a-InGaZnO4 obtained at a quenching rate of 3 K ps⁻¹, In atom (bonded to 5 O; 3.83 Å from the defect) at an O vacancy (charge +2; the missing O was bonded to 3 In; nearest metals In at 2.3 Å, In at 2.6 Å, In at 2.7 Å, Ga at 2.8 Å and Ga at 3.1 Å) by HSE06 on r2SCAN geometries (remark: such values missed their lab check, which had only other elements; a learned potential made the glass) => ¹¹⁵In quadrupolar coupling constant C_Q 333 MHz